At the PBEsol level, a (100)-oriented surface of barium cobalt nickel arsenide BaCoNiAs2 (space group I-4m2) (6.1 Å film) shows a density of states within about 0.2 eV of the Fermi level of 0.568 states/eV per atom and a largest spin moment on one atom of 0.001 μB.